r²SCAN gives Zr4MnPd3 (space group P4/mmm) an E_f of -0.5 eV atom⁻¹. r²SCAN predicts that TiFeSi2 (space group Fm-3m) has an E_f of -0.1 eV atom⁻¹. r²SCAN+D3(BJ) predicts that CaMgP2Te3Se3 (space group P1) has an E_f of -0.7 eV atom⁻¹. PBEsol gives Ag2In4BiSbSe4 (space group C222) an E_f of -0.2 eV atom⁻¹. PBEsol predicts that Co4Si5 (space group I4/mmm) has an E_f of -0.2 eV atom⁻¹. LDA predicts that Ru2Co5Ni (space group I4/mmm) has an E_f of 0.1 eV atom⁻¹. r²SCAN predicts that ordered Hg0.25Zn0.75S0.75Te0.25 (space group R3m) has an E_f of -0.6 eV atom⁻¹. vdW-DF-C09 gives K2PdS2 (space group Cmc2_1) an E_f of -1.2 eV atom⁻¹. r²SCAN gives Ti2Pt8Zn3InGa2 (space group I4/mmm) an E_f of -0.7 eV atom⁻¹. PBEsol gives RhCoNi2Ag2 (space group Cm) an E_f of 0.2 eV atom⁻¹. LDA predicts that Cs3Cl2Br (space group P-6m2) (remark: doubtful: it includes the strain energy of another functional's geometry) has an E_f of -2.1 eV atom⁻¹. PBEsol gives IrCoNi2Al4 (space group Amm2) an E_f of -0.7 eV atom⁻¹. MACE-MPA-0 (machine-learned potential) predicts that CaBiTe2Br (space group C2/m) has an E_f of -1.1 eV atom⁻¹. r²SCAN gives Mo5V3 (space group Cmmm) (remark: doubtful: it includes the strain energy of another functional's geometry) an E_f of -0.1 eV atom⁻¹. LDA gives Cu5Sn (space group R32) (remark: doubtful: it includes the strain energy of another functional's geometry) an E_f of 0.0 eV atom⁻¹. PET-OMAD-S (machine-learned potential) gives In4Ga2P3As3 (space group P3m1) an E_f of -0.2 eV atom⁻¹.